According to WC, PtLu2O2 (I4/mmm) (on the lattice of La2PtO2) has a density of states within about 0.2 eV of the Fermi level of 0.081 states/eV per atom.